[HSE06] orthorhombic Pb2CdSnTe4 in No. 67: calculated bandgap energy = 0.00 eV
[MS-B86bl] Hf4TeSe3 in P1: calculated bandgap energy = 0.00 eV
[BEEF-vdW] TiSSe in Cm, on the lattice of VSSe: calculated bandgap energy = 0.00 eV
[r2SCAN+rVV10] MoSeTe in Cm, -1% biaxial strain in the (100) plane: calculated bandgap energy = 0.93 eV
[HSE06] orthorhombic Y4BiSb3 in No. 65, under 1 GPa: calculated bandgap energy = 0.00 eV
[r2SCAN+D3(BJ)] orthorhombic tribromofluoromethane (CBr3F) in No. 62: calculated bandgap energy = 3.62 eV
[HISS] rhombohedral MnPd2Al4 in No. 166, (10-11)-layered antiferromagnetic order: calculated bandgap energy = 0.00 eV
[HSE06] monoclinic scandium pyrogermanate (Sc2Ge2O7) in No. 12, under 9 GPa: calculated bandgap energy = 6.68 eV